DFT results

DFT (PBEsol) predicts that monoclinic MnPtGeSi (P2₁) has a magnetic moment per atom of 0.29 Bohr magnetons per atom.

DFT (PBE) gives tetragonal ordered Mg₀.₅Zn₀.₅O (P-4m2) (ε_biax = -0.75% in the (001) plane) an εs of 7.7.